{"formula": "hydroxylated α-cristobalite SiO2(101) (single silanols, 4.9 OH/nm²)", "case": "C atom (bonded to 2 H, O and C; one of 5 alike) of intact adsorbed Ta(OEt)5, adsorbate coverage of 0.61 per nm²", "xc": "r2SCAN ΔSCF on r2SCAN+rVV10 geometries", "remark": "not checked against measurements", "core-level C 1s binding-energy shift (relative to C bonded to 2 H, O and C in gaseous Ta(OEt)5) [eV]": -0.28}
{"formula": "surface-hydroxylated m-HfO2(001) (7.6 OH_br/nm²)", "case": "C atom (in C6H17HfN2O; bonded to 3 H and N; one of 2 alike) of the adsorbed product of the step O-Hf(NEtMe)3* + H2O → O-Hf(NEtMe)2(OH)* + HNEtMe (earlier: Hf(NEtMe)4 binds at O-H and loses NEtMe as HNEtMe), adsorbate coverage of 0.95 per nm²", "xc": "HSE06 ΔSCF on r2SCAN+rVV10 geometries", "remark": "not checked against measurements; the product may have lower forms", "core-level C 1s binding-energy shift (relative to C bonded to 3 H and N in gaseous Hf(NEtMe)4, a mean over 4 such atoms) [eV]": -0.51}
{"formula": "bare (111) surface of cubic bixbyite In2O3", "case": "C atom (bonded to 2 H, N and C; C-N 1.48 Å, C-C 1.52 Å) of intact adsorbed Hf(NEtMe)4, adsorbate coverage of 0.56 per nm²", "xc": "HSE06 ΔSCF on r2SCAN+rVV10 geometries", "remark": "not checked against measurements", "core-level C 1s binding-energy shift (relative to C bonded to 2 H, N and C in gaseous Hf(NEtMe)4) [eV]": 0.32}
{"formula": "amorphous InGaZnO4 surface at a coverage of 6.9 OH per nm²", "case": "C atom (in C8H25N4Zr; bonded to 3 H and N; one of 8 alike) of reacted Zr(NMe2)4 (turned into C8H25N4Zr (with H from the slab, on Ga and O)), adsorbate coverage of 0.86 per nm²", "xc": "r2SCAN ΔSCF on r2SCAN+rVV10 geometries", "remark": "not checked against measurements; one small patch, and a learned potential made the glass; the surface is metastable, as it has a lower form; other products may be lower", "core-level C 1s binding-energy shift (relative to C bonded to 3 H and N in gaseous Zr(NMe2)4, a mean over 8 such atoms) [eV]": -0.52, "initial-state part of the C 1s shift (relative to C bonded to 3 H and N in gaseous Zr(NMe2)4, a mean over 8 such atoms) [eV]": 0.47, "final-state (screening) part of the C 1s shift (relative to C bonded to 3 H and N in gaseous Zr(NMe2)4, a mean over 8 such atoms) [eV]": -0.99}
{"formula": "Ru(0001) (clean surface)", "case": "C atom (bonded to 2 H, N and C; one of 2 alike) of intact adsorbed HNEt2, adsorbate coverage of 0.99 per nm²", "xc": "PBEsol ΔSCF on r2SCAN+rVV10 geometries", "remark": "not checked against measurements", "core-level C 1s binding-energy shift (relative to C bonded to 2 H, N and C in gaseous HNEt2, after adding the adsorbate-free surface's work function) [eV]": -0.62}
{"formula": "hydroxylated α-Al2O3(0001), with 15.3 bridging OH per nm²", "case": "C atom (in C5H5Ni; bonded to H, 2 C and Ni; one of 5 alike) of the adsorbed product of the step O-H* + NiCp2 → O-Ni(C5H5)* + CpH, coverage 0.73 per nm²", "xc": "PBEsol ΔSCF on r2SCAN+rVV10 geometries", "remark": "not checked against measurements; the product may have lower forms", "core-level C 1s binding-energy shift (relative to C bonded to 4 H in gaseous CH4) [eV]": -2.22}
{"formula": "unpassivated Si(111) surface in the 2×2 adatom–rest-atom structure", "case": "C atom (in C5H7O2; bonded to O and 2 C; one of 2 alike) of reacted acetylacetone (enol) (split into C5H7O2 (on Si) and H (on Si)), adsorbate coverage of 0.65 per nm²", "xc": "r2SCAN ΔSCF on r2SCAN+rVV10 geometries", "remark": "not checked against measurements; the real surface's full reconstruction is left out; other products may be lower; less sure, as electrons probably drifted into a level that the hole pulls down", "core-level C 1s binding-energy shift (relative to C bonded to O and 2 C in gaseous Hacac, C-O 1.25 Å, C-C 1.43 to 1.50 Å) [eV]": -1.79, "final-state (screening) part of the C 1s shift (relative to C bonded to O and 2 C in gaseous Hacac, C-O 1.25 Å, C-C 1.43 to 1.50 Å) [eV]": -3.64}
{"formula": "nitrided SiO2/4H-SiC (polar faces)", "case": "C atom (bonded to 1 O at 1.43 Å and 3 Si at 1.91 to 1.95 Å; 3.1 Å from the defect's centre; 0.8 Å into the 4H-SiC from the interface at the C face (000-1) of 4H-SiC) at interstitial H (charge +1; 0.1 Å into the amorphous SiO2 from the interface at the C face (000-1) of 4H-SiC) in a stack", "xc": "r2SCAN ΔSCF on HSE06 geometries", "remark": "atoms' shifts narrowly missed their lab check; one small model of the interface", "core-level C 1s binding-energy shift (relative to the same atom without the defect) [eV]": 0.57}
{"formula": "Pt(111) (clean surface)", "case": "C atom (in CH3; bonded to 3 H, and to Pt of the surface) of the adsorbed product of the step OMe* → O* + CH3* (earlier: OMe is adsorbed alone), adsorbate coverage of 0.94 per nm²", "xc": "RPBE ΔSCF on r2SCAN+rVV10 geometries", "remark": "not checked against measurements; the program warned about the relaxation's electronic state; the product may have lower forms", "core-level C 1s binding-energy shift (relative to C bonded to 3 H and O in gaseous MeOH, after adding the adsorbate-free surface's work function) [eV]": -3.83}
{"formula": "bare W(110)", "case": "C atom (in C8H23N4Ti; bonded to 2 H and N, and to 3 W of the surface; one of 2 alike) of reacted Ti(NMe2)4 (split into C8H23N4Ti (on W) and H (on W)), coverage 0.88 per nm²", "xc": "RPBE ΔSCF on r2SCAN+rVV10 geometries", "remark": "not checked against measurements; other products may be lower", "core-level C 1s binding-energy shift (relative to C bonded to 3 H and N in gaseous Ti(NMe2)4, a mean over 8 such atoms, after adding the adsorbate-free surface's work function) [eV]": -0.60}
{"formula": "pristine β-Si3N4(0001)", "case": "C atom (bonded to 3 H and N; one of 6 alike) of intact adsorbed SiH(NMe2)3, adsorbate coverage of 0.67 per nm²", "xc": "HSE06 ΔSCF on r2SCAN+rVV10 geometries", "remark": "not checked against measurements; the surface is metastable, as it has a lower form; at best metastable, as a reacted form is lower", "core-level C 1s binding-energy shift (relative to C bonded to 3 H and N in gaseous SiH(NMe2)3) [eV]": 0.51}
{"formula": "bare monoclinic ZrO2(-111)", "case": "C atom (bonded to O and Co, and to O of the surface) of intact adsorbed dicobalt hexacarbonyl tert-butylacetylene, coverage 0.75 per nm²", "xc": "PBEsol ΔSCF on r2SCAN+rVV10 geometries", "remark": "not checked against measurements; at best metastable, as a reacted form is lower; less sure, as electrons probably drifted into a level that the hole pulls down", "core-level C 1s binding-energy shift (relative to C bonded to O and Co in gaseous CCTBA, a mean over 6 such atoms) [eV]": -1.20}